The (001) surface plane of V2Mo5 (space group C2/m) (13.6 Å film) was studied in GGA-PBEsol, where its surface energy σ equals 3.57 J/m^2.

Within BEEF-vdW, the (100) surface plane of Hf4CN (space group I41md) (7.5 Å film) (remark: doubtful: it includes the strain energy of another functional's geometry) is found to have a surface energy σ of 2.38 J/m^2.

Within HSEsol, the (001) surface plane of Pd8InGa2 (space group Immm) (18.2 Å film) (remark: doubtful: it includes the strain energy of another functional's geometry) is found to have a surface energy σ of 1.64 J/m^2.

Within GGA-PBEsol, the (100) surface of W7Ag (space group Cmmm) (7.9 Å film) is found to have a surface energy σ of 3.61 J/m^2.

Within HSE06, the (110) surface plane of RuPdP (space group F-43m) (9.8 Å film) (remark: doubtful: it includes the strain energy of another functional's geometry) is found to have a surface energy σ of 1.63 J/m^2.

Within r2SCAN+SOC, the (11-20) surface plane of GaAl3AsSb3 (space group P3m1) (10.7 Å film) (remark: doubtful: it includes the strain energy of another functional's geometry) is found to have a surface energy σ of 0.52 J/m^2.

Within PET-MAD-S 1.6 (machine-learned potential), the (110) surface plane of In6P2As3Sb (space group P2/m) (10.3 Å film) is found to have a surface energy σ of 0.51 J/m^2.

The (110) surface plane of MnCo3Al4 (space group P4/mmm) (8.0 Å film) was studied in PET-OMat-S (machine-learned potential), where its surface energy σ equals 2.00 J/m^2.

The (100) surface plane of Mg3La2Pd2 (space group C2/m) (9.6 Å film) was studied in rev-vdW-DF2 (remark: doubtful: it includes the strain energy of another functional's geometry), where its surface energy σ equals 1.12 J/m^2.

Within r²SCAN, the (010) surface plane of La2Cu2O5 (space group Pbam) (10.4 Å film) is found to have a surface energy σ of 0.71 J/m^2.

Within GGA-PBEsol, the (010) surface plane of InGa3N2As2 (space group Cm) (9.0 Å film) is found to have a surface energy σ of -0.06 J/m^2.

Within SevenNet-l3i5 (machine-learned potential), the (100) surface of Au2Cu8Si (space group C2/m) (12.7 Å film) is found to have a surface energy σ of 1.30 J/m^2.

Within GGA-PBEsol, the (110) surface plane of TiMnRhGe (space group F-43m) (8.4 Å film) is found to have a surface energy σ of 2.18 J/m^2.

The (100) surface plane of Be3ZnO4 (space group I-42m) (10.0 Å film) was studied in r²SCAN, where its surface energy σ equals 3.26 J/m^2.

Within PET-OMat-S+D3(BJ) (machine-learned potential), the (100) surface of HgZn4S3Se2 (space group Imm2) (7.9 Å film) is found to have a surface energy σ of 0.53 J/m^2.

The (010) surface plane of Mg2SiO4 (space group Fddd) (4.7 Å film) was studied in rigid-ion Morse (force field), where its surface energy σ equals 0.94 J/m^2.

Within BEEF-vdW, the (100) surface plane of Ti2Ag (space group I4/mmm) (4.4 Å film) (remark: doubtful: it includes the strain energy of another functional's geometry) is found to have a surface energy σ of 1.78 J/m^2.

Within r²SCAN, the (100) surface plane of IrIn (space group C2/m) (17.4 Å film) (remark: doubtful: the cells may differ in a second way, such as a distortion that only some of them made, so their differences needn't come from the stated change) is found to have a surface energy σ of 1.87 J/m^2.

The (100) surface plane of Bi2O2S (space group Pnnm) (7.6 Å film) was studied in SOGGA (remark: doubtful: it includes the strain energy of another functional's geometry), where its surface energy σ equals 0.59 J/m^2.

Within GGA-PBEsol, the (0001) surface plane of Ba3RhC3N3 (space group P63/m) (8.6 Å film) is found to have a surface energy σ of 0.55 J/m^2.

Within HSE06, the (10-10) surface plane of BaZrO3 (space group R-3c) (3.4 Å film) is found to have a surface energy σ of 0.87 J/m^2.

Within r²SCAN, the (11-20) surface plane of InSnBr3 (space group R3c) (11.9 Å film) (remark: doubtful: it includes the strain energy of another functional's geometry) is found to have a surface energy σ of 0.09 J/m^2.

Within LDA+U, the (001) surface plane of Ca2ZnO3 (space group Immm) (14.5 Å film) is found to have a surface energy σ of 1.60 J/m^2.

The (110) surface plane of B2 AlY (10.1 Å film) was studied in LDA (remark: doubtful: it includes the strain energy of another functional's geometry), where its surface energy σ equals 1.30 J/m^2.